Simulation summary

According to LAK, Zr2VCo2Cu in C2/m (remark: doubtful: it includes the strain energy of another functional's geometry) has a formation energy of 0.02 eV per atom.
According to r2SCAN+D3(BJ), Hf4PtSe6Te4 in P3m1 (remark: doubtful: the average over energy may be far from the value at the Fermi level itself, and can even change the other way) has an average DOS within approximately ±0.4 eV of the Fermi level of 0.152 states/eV per atom.
According to BEEF-vdW, Ta substituting for Zr in YZr3N4 in Pm-3m (1 in 12) has a substitutional energy of 1.97 eV.
At the HSE03+SOC level, Pd3PtAu2Zn2 in I4mm shows a computed VBM–CBM gap of 0.00 eV.